{"formula": "α-cristobalite SiO₂(101) at a hydroxyl coverage of 4.9 nm⁻² (one OH per silanol Si)", "case": "reaction O-AlH2(NMe3)* + NH3 → O-AlH(NH2)(NMe3)* + H2 (co-reactant's ligand exchange; following O-H* + AlH3(NMe3) → O-AlH2(NMe3)* + H2; the grafted Al is bonded to one O of the surface), 1.63 nm² supercell", "xc": "transition-state theory on r²SCAN+rVV10", "remark": "this method missed its lab check on barriers; a barrierless path may exist", "log_10 r for barrier crossing from the gas phase (r in s⁻¹ per unoccupied site, p = 1 Torr, T = 100 °C)": 4.7, "log_10 r for barrier crossing from the gas phase (r in s⁻¹ per unoccupied site, p = 1 Torr, T = 200 °C)": 4.0, "log_10 r for barrier crossing from the gas phase (r in s⁻¹ per unoccupied site, p = 1 Torr, T = 300 °C)": 3.5, "log_10 r for barrier crossing from the gas phase (r in s⁻¹ per unoccupied site, p = 1 Torr, T = 400 °C)": 3.2, "log10 surface reaction rate constant (s⁻¹, from the adsorbed state, 100 °C)": 6.4, "log10 surface reaction rate constant (s⁻¹, from the adsorbed state, 200 °C)": 7.6}